First-principles data

Task: estimate the DD-RSH-CAM result for CuHgSI (space group Pna21).
Answer: calculated widest gap near the Fermi level 2.260 eV and calculated gap between filled and empty levels 2.260 eV

Task: estimate the rSCAN result for trigonal Sn$_2$Hf$_2$S$_3$Se$_5$ (space group P3m1, no. 156).
Answer: calculated widest gap near the Fermi level 0.831 eV and calculated gap between filled and empty levels 0.831 eV

When CaI2 (P-3m1) is measured, the band gap is 6.0 eV.
Task: estimate the B1WC result for rhombohedral calcium iodide (CaI$_2$) (space group R$\bar{3}$m, no. 166).
Answer: calculated widest gap near the Fermi level 4.548 eV and calculated gap between filled and empty levels 4.548 eV

Q: What does PBEsol give for a neutral Te interstitial in BeHg6Te7 (space group R3) (28-atom cell)?
A: The calculated widest gap near the Fermi level is 0.203 eV and the calculated gap between filled and empty levels is 0.203 eV.